Mn3CuSi4 in R3 / r2SCAN / volume: 11.6 Å³/atom